BaMnAsO6 [P312] by r²SCAN+U => volume per atom 13.7 Å^3/atom
cubic MgCoRhSn [F4̄3m, cubic] by r²SCAN => volume per atom 15.1 Å^3/atom
monoclinic Ti₄OTe₉I₄ [C2/c, monoclinic] by r²SCAN+rVV10 => volume per atom 31.3 Å^3/atom
tetragonal Np₂O₂BrCl [P4mm, tetragonal] by r²SCAN => volume per atom 19.6 Å^3/atom